Calculated properties

tetragonal strontium hafnium oxide, substitutional Ir on the Hf site (IrHf), on 1 of 8 sublattice sites by HSE06 -> lattice parameter along the a axis 5.711 Å, lattice parameter c 8.264 Å, mean distance between the dopant and its 6 nearest neighbours 2.016 Å, change in average atomic volume -1.492 %
V₂TaMoS₈ (No. 187), substitutional Cl on the S site (Cl_S) (site 4 of 4), on 1 of 24 sublattice sites by LDA (remark: doubtful: it includes the strain energy of another functional's geometry) -> energy of substitution -0.82 eV
In7Al (Fm-3m), neutral Al vacancy, 32-atom cell by WC (remark: doubtful) -> density of electronic states g(E) within roughly 0.4 eV on either side of the Fermi level 0.561 states/eV per atom
SrCa₂Cu₉ (No. 12), (1 0 0) slab, 4.2 Å thick film by optB88-vdW (remark: doubtful: it includes the strain energy of another functional's geometry) -> surface energy 1.26 J m⁻²
Ni₈SnAs₂ (No. 2), (0 0 1) slab, 18.0 Å thick film by MACE-MPA-0 (machine-learned potential) -> surface energy 1.52 J m⁻²
α-elemental boron (No. 166), (101̄1) slab, 4.0 Å thick film by LDA -> electron affinity χ 5.22 eV
Sn4S3Se2Te3 (Cm) by r²SCAN -> density of electronic states g(E) within roughly 0.4 eV on either side of the Fermi level 0.176 states/eV per atom
MnS₂ (manganese disulphide) (No. 186), nanosheet, 1 monolayer by HSE06 -> total magnetic moment per atom 1.00 μ_B/atom
L21 ZrAu₂In, substitutional Pt on the Au site (PtAu), on 1 of 16 sublattice sites by SCAN+rVV10 (remark: doubtful: it includes the strain energy of another functional's geometry) -> energy of substitution -0.90 eV
low quartz (silicon(IV) oxide), substitutional Ir on the Si site (IrSi), on 1 of 9 sublattice sites by r²SCAN (remark: doubtful) -> calculated largest gap near EF 1.745 eV; vs observed: undoped SiO2 (hexagonal, P3121): band gap 8.9 eV (direct)
Mg₄Pt₂Ag₅Pd (No. 8) by HISS -> calculated energy gap 0.00 eV
CaAu₄Cd₂ (No. 139), (1 0 0) slab, 10.6 Å thick film by v2-sregTM -> work function 4.55 eV